Computed values

- Zn at the Σ9 (221)[1-10] symmetric tilt grain boundary in fcc Cu, substituting for Cu 0.5 Å from the boundary plane, one solute atom per 0.77 nm²: r²SCAN (remark: this method missed its lab check) energy change on moving the solute from a substitutional site in bulk Cu to the segregation site -0.04 eV